r²SCAN+rVV10 predicts that a short-circuited metal-ferroelectric-metal capacitor with (001)-oriented Pca21 ZrO2 and IrAl(110) electrodes (8-cation-plane slab, IrAl of CsCl type strained in plane to fit the ferroelectric, abrupt interfaces, no domain walls, P taken relative to the cubic CaF2-type phase, planes counted from the interface where P points into the film) (remark: not checked against measurements) has a mean QTAIM charge of the cations in cation plane 1 of 2.54 e, a mean QTAIM charge of the cations in cation plane 2 of 2.68 e, a mean QTAIM charge of the cations in cation plane 3 of 2.68 e, a mean QTAIM charge of the cations in cation plane 4 of 2.68 e, a mean QTAIM charge of the cations in cation plane 5 of 2.68 e and a mean QTAIM charge of the cations in cation plane 6 of 2.68 e.

r²SCAN+rVV10 predicts that SiH4 adsorbed on bare amorphous HfO2 (coverage 0.84 per nm², intact) (remark: one small patch, and a learned potential made the glass; at best metastable, as a reacted form is lower in r2SCAN+rVV10) has a shortest Si-Hf bond length between adsorbate and surface of 2.85 Å, a shortest H-Hf bond length between adsorbate and surface of 1.94 Å, a shortest Si-O bond length between adsorbate and surface of 1.74 Å and a largest change in Si–H bond distance upon adsorption of 0.192 Å.

PBEsol on HSE06 geometries gives nitrogen-site oxygen neighboring an interstitial fluorine atom (O_N–F_i) in hexagonal gallium nitride (charge +1, spin 1/2, about C1 symmetry, nucleus: Ga with 4 N at 1.95 to 1.96 Å, 2.7 Å from the atom with the most spin) (remark: this charge is never the stable one; the sign means little, as η is near 1) a CQ(⁶⁹Ga) of 2.50 MHz.

r²SCAN+rVV10 predicts that the etch step CH2F2(g) → CH2F (on 1 O and 1 Ti) + F (on 1 Ti) (CH2F2 breaking its C-F bond) on clean rutile TiO2(110) surface (1.15 nm² supercell) (remark: sensitive to the slab's thickness) has a zero-point energy correction to the activation barrier, relative to the adsorbed state of -0.06 eV, a change in zero-point energy from the separated reactants to the transition state of -0.01 eV, a ZPE correction to E_ads before reaction of 0.05 eV and a difference in zero-point vibrational energy between the product and the separated reactants of 0.03 eV.

HSE06+rVV10 on r²SCAN+rVV10 geometries predicts that one Ga atom on free-standing pristine hexagonal bilayer SiO2 (where it lands, in a periodic sheet of 84 atoms) has a HOMO energy referenced to vacuum at the atom-bearing face of -3.42 eV and an ε_LUMO relative to E_vac on the atom's side of -2.34 eV.

LAK on r²SCAN geometries gives an O atom (bonded to 2 In, 1 Ga and 1 Zn at 1.90 to 2.12 Å) in underdense amorphous InGaZnO4 of density 5.24 g/cm³ (defect-free quenched configuration #1) (remark: such values missed their lab check; a learned potential made the glass) an oxygen-17 quadrupolar coupling C_Q of -2.76 MHz.

r²SCAN+rVV10 predicts that GaMe3-adsorbed clean Al(111) slab (molecular adsorption, coverage 0.91 nm⁻²) (remark: at best metastable, as a reacted form is lower in r2SCAN+rVV10) has a slab deformation energy of 0.00 eV, an adsorbate deformation energy of 0.48 eV, an adsorbate-surface interaction energy E_int at the adsorbed geometry of -1.06 eV and an adsorption energy contribution from nonlocal vdW correlation of -0.35 eV.

BEEF-vdW on rev-vdW-DF2 geometries predicts that an ordered monolayer of the thiol C11H24OS (R-SH → RS* + H*, R = 11-hydroxyundecyl, H* on a surface anion) on unmodified WO3(001) in the monoclinic phase (3.69 molecules/nm², 2 per cell) (remark: this kind of calculation missed its lab check; such changes were mostly too negative; protons moved, so the layer isn't quite the equation's product) has a WF shift vs. uncoated substrate (flat-band vacuum-level step) of -1.37 eV.

r²SCAN-D4/SMD//B3LYP-D4 predicts that the acidic hydrolysis of SiH3-Cl with H3O⁺ in aqueous solution (Si–Cl bond scission) (1 M etchant, 3 more waters treated explicitly, associative channel) (remark: this method missed its lab check; probably too high, as the hydronium must stay beside the bond) has a Gibbs free energy of association of the separated reactants into the reactant complex at 25 °C of 33.4 kJ/mol, a Gibbs energy of the addition intermediate at 25 °C measured from the isolated reactants of 50.6 kJ/mol, a ΔG(separated reactants → TS2) for Si–Cl bond cleavage with transfer of hydrogen at 25 °C of 55.3 kJ/mol and a Gibbs energy ΔG of the post-reactive complex relative to the reactants at infinite separation (25 °C) of 37.7 kJ/mol.

transition-state theory on r²SCAN+rVV10 predicts that the reaction O-H* + SiH3(NiPr2) → O-SiH2(NiPr2)* + H2 (first ligand exchange) on low-cristobalite SiO2(101) carrying 4.9 single (Q³) SiOH groups per 100 Å² (cell area 1.63 nm²) (remark: this method missed its lab check on barriers) has a common logarithm of the rate coefficient in s⁻¹ for reaction from the adsorbed state at T = 100 °C of -7.9, a common logarithm of the rate coefficient in s⁻¹ for reaction from the adsorbed state at T = 200 °C of -3.7, a common logarithm of the rate coefficient in s⁻¹ for reaction from the adsorbed state at T = 300 °C of -1.0 and a common logarithm of the rate coefficient in s⁻¹ for reaction from the adsorbed state at T = 400 °C of 0.9.

optB86b-vdW on r²SCAN geometries gives tungsten diffusion via vacancies in tungsten [Im-3m] (matrix self-diffusion) (remark: not checked against measurements) a 3D migration barrier of 1.73 eV.

PBEsol predicts that SrIrIn4 [Pmma] (r2SCAN structure, axes b < c < a) has a resistivity–mean free path product for transport along a, constant-λ approximation of 32.5 ×10⁻¹⁶ Ω m², a product of bulk resistivity and electron mean free path for current along b, with constant mean free path of 21.5 ×10⁻¹⁶ Ω m², a resistivity–mean free path product for transport along c, constant-λ approximation of 38.3 ×10⁻¹⁶ Ω m² and a ρ0λ from the directionally averaged conductivity in the constant-mean-free-path approximation of 29.0 ×10⁻¹⁶ Ω m².

r²SCAN+rVV10 predicts that the reaction Ge-O + HF → Ge-F + H-O of one molecule with one Ge-O bond in a-GeO2 (at one 1.76 Å bond picked as typical, with the attacked Ge bonded to O at 1.75, O at 1.76, O at 1.77 and O at 1.77 Å, and the leaving O to 2 Ge at an angle of 126° to the bond) (remark: not checked against measurements; a learned potential made the glass) has an initial-state energy (molecule next to the bond) referenced to the free gas and the bare glass of -0.63 eV.

r²SCAN-D4//ωB97X-D3(BJ) gives the gas-phase dissociative electron attachment e⁻ + HfCl2(OMe)2 → HfCl2(OMe)⁻ + OCH3 (remark: not checked against measurements) a thermochemical reaction threshold ΔE(0 K) of 4.30 eV.

r2SCAN predicts that wurtzite GaN co-doped with Zn (25% of cation sites) and Si (25% of cation sites) (σ = 0, single SQS configuration, Ga24Zn12Si12N48) (remark: not checked against measurements) has a κ⊥ (static, perpendicular to c, fixed strain) of 10.15 and a static dielectric constant along c at fixed strain of 10.86.

r2SCAN gives a Si dangling bond (backed by two Si and one Ge) near the interface of HfO2/SiO2 on Si0.75Ge0.25(001) strained to Si (0.4 Å into the Si0.75Ge0.25 from interface 1, the upper (001) face of Si0.75Ge0.25 against SiO2, total charge 0, reaction: Si-H → H in one of that atom's back bonds) (remark: one path at one site in one model; the same calculation in HSE06 missed its lab check) an activation barrier in the forward direction of 1.61 eV, a backward barrier of 0.27 eV and an EFS − EIS of 1.35 eV.

ωB97X-D3(BJ) gives gaseous IrF3⁺ (doublet, cation of: iridium trifluoride) (remark: a ground state's spin is unsure) a distance from central Ir to ligand F of 1.785 Å and a F-Ir-F bond angle of 120 degrees.

r²SCAN+rVV10 predicts that the reaction LaCl3(PEt3)* + 3 H* (on O) → La vacancy holding 3 H + LaCl3(PEt3)(g) at a top La atom (originally bonded to 6 O) on La2O3(0001) (hexagonal, bare surface) (1.20 nm² supercell) (remark: not checked against measurements; a state may be metastable) has an etch product desorption energy of 4.71 eV.

r²SCAN+rVV10 gives a free-standing (101) film of 5 cation layers cut from tetragonal (P42/nmc) Hf0.5Zr0.5O2 (indexed on a 3.6 × 3.6 × 5.2 Å cell, Hf and Zr in alternate planes, with 1 HCl taken up on each face per 45 Å² cell) (remark: not checked against measurements; sensitive to the arrangement of H; the k-mesh can miss a band edge) an electron affinity (EA) based on the bulk conduction band edge, averaged over the top and bottom surfaces of 3.31 eV.

ωB97M-V//ωB97X-D3(BJ) predicts that gaseous BCl3(AsH3) (name: (arsine)trichloroboron) has an As 4p character of the excess-electron orbital in the fragmented anion of 86 %, a Cl 3p character of the excess-electron orbital in the fragmented anion of 6 %, a H 1s character of the excess-electron orbital in the fragmented anion of 4 % and a spatial extent (rms radius) of the excess-electron orbital in the fragmented anion of 2.0 Å.

B3LYP-D4/C-PCM predicts that the second transition state in the aqueous cleavage of the Si-O bond of Si(OSiH3)2(OH)-OSiH3 (a cluster model of SiO2) by water (helped by H3PO4) (3 further explicit waters, etchant at 1 mol/L, associative path; at this point: Si-O breaks and 2 H transfers) has a d(Si–O) for the bond to the leaving group of 1.807 Å and an imag. freq. (abs. value) of 374 cm-1.

LAK + defect scattering theory gives Ir on Al's site in Al3Ir [P63/mmc] (the 2b Al site) (remark: not checked against measurements; the lattice has imaginary phonons in one or more functionals) a Tr(Δρ0)/(3c) (c → 0) of 116 μΩ cm per at.%.

r²SCAN + SOC + Boltzmann transport with a constant relaxation time predicts that LiPt [P-6m2] (structure optimized with r2SCAN) (remark: the same calculation in r2SCAN missed its lab check on Hall coefficients for a constant mean free path; the mean Hall coefficient's sign depends on the scattering that is assumed; so anisotropic that a polycrystal's value can lie far from the mean) has an initial slope dρ_H/dB of the ordinary Hall resistivity for B ∥ a at 295 K (negative if electron-like) of -0.777 ×10⁻¹⁰ m³/C, a RH (ordinary, B → 0, B ∥ c, T = 295 K, negative if electron-like) of 1.64 ×10⁻¹⁰ m³/C and a low-field ordinary Hall constant at 295 K, averaged over field directions (positive if hole-like) of 0.030 ×10⁻¹⁰ m³/C.

CCSD(T) with measured sublimation enthalpies gives the reaction RhH(CO)4(g) + 4 O3(g) → Rh(s) + 4 CO2(g) + 1/2 H2(g) + 4 O2(g) a ΔrH(298 K) of -16.52 eV.

r²SCAN+rVV10 predicts that a 5-layer WSe2 film in the AbA/BcB/CaC/AbA/BcB configuration (stacking listed bottom to top, anions in uppercase) has an a (constrained to the monolayer lattice constant aML) of 3.303 Å, an electrostatic potential step Δφ across the slab (vacuum above minus below) of -194.0 mV and an out-of-plane dipole moment per unit area P_2D (positive upward) of -1.718 pC/m.

r²SCAN ΔSCF on r²SCAN+rVV10 geometries gives a surface Zn atom (bonded to 3 O, and to N of the adsorbate; 0.7 Å below the adsorbate-free surface's top heavy atom) beside the adsorbed product of the step O-H* + Zr(NMe2)4 → O-Zr(NMe2)3* + HNMe2 on hydroxylated wurtzite ZnO(0001), with 5.6 bridging OH per nm² (coverage 0.92 per nm²) (remark: its lab check passed, but had no case like this; the slab has an unscreened polarization field; the slab's own field lowers the top's lines by roughly 0.2 eV against the substrate's; its calibration, in a metal, may not carry over; the product may have lower forms) a Zn 2p3/2 core-electron binding energy (CEBE) from the adsorbate-free substrate's vacuum level on a scale anchored to one measured line of 1024.07 eV.

B3LYP-D4/C-PCM gives the second transition state in the aqueous cleavage of the Zn-O bond of Zn(OH)(H2O)2-OSn(OH)3 (a cluster model of an oxide of In, Ga, Zn or Sn, such as IGZO or ITO) by HF2⁻ (3 further explicit waters, etchant at 1 mol/L, a path on which the metal first binds the new group; at this point: Zn-F forms) a d(Zn–O) for the bond to the leaving group of 1.979 Å, an imag. freq. (abs. value) of 104 cm-1, a zinc–fluorine separation along the forming bond of 2.572 Å and an angle of the bond being formed to the leaving-group bond of 85 degrees.

DLPNO-CCSD(T)/CBS//B3LYP-D4 plus ωB97M-V/SMD solvation gives the cleavage of the Ga–As bond by HF in water for the Ga(OH)2(H2O)-AsH2 cluster model of GaAs (3 additional explicit H₂O, etchant at 1 mol L⁻¹, path starting with binding of the new group at the metal center) (remark: this method missed its lab check; includes the metal's uptake of water; the metal may hold too few waters) a Gibbs energy ΔG of the post-reactive complex relative to the reactants at infinite separation (25 °C) of -5.3 kJ/mol.

LAK + Landauer transport gives the CsCl-type NiAl Σ3 (111)[1-10] symmetric tilt boundary with Ni replacing Al (areal solute density 1.76 atoms/nm²) (remark: the same calculation in r2SCAN missed its lab check on pure metals' clean boundaries; may not be converged) a RA_doped − RA_clean of 0.25 fΩ m², a RA of 0.967 fΩ m², a mean electron reflection probability of 51.0 % and a Landauer conductance per unit cross-sectional area of 0.5273 ×10¹⁵ S/m².

r²SCAN+rVV10 gives β-phase Si3N4(0001) with 6.0 OH and 6.0 NH per square nanometre and SiCl4 adsorbed on it (molecular adsorption, coverage 0.67 nm⁻²) (remark: the surface is metastable, as it has a lower form) a slab deformation energy of 0.00 eV, an adsorbate deformation energy of 0.00 eV, an adsorbate-surface interaction energy E_int at the adsorbed geometry of -0.41 eV, an adsorption energy contribution from nonlocal vdW correlation of -0.29 eV, a change in zero-point energy upon adsorption of 0.01 eV and a largest harmonic wavenumber of the adsorbed species of 617 cm-1.

rev-vdW-DF2 predicts that tin incorporated at one Si lattice site 2.7 Å beneath the IrSi(011) surface (Si-terminated) (axes chosen so that b < a < c) (remark: this method missed its lab check on pure metals) has a formation energy of substitutional Sn on the Si site (relative to bulk solid α-Sn and Si) of 1.43 eV.

ωB97M-V/SMD//B3LYP-D4 with 12 explicit outer waters plus a DLPNO-CCSD(T) correction found without them predicts that the aqueous deprotonation with ligand loss [Zn(OH)(H2O)5]⁺ → [Zn(OH)2(H2O)3] + H2O + H⁺ (remark: the same calculation in ωB97M-V/SMD missed its lab check; the method's mean absolute error on like measurements is 1.9 log units) has a pKa (25 °C) of 8.2.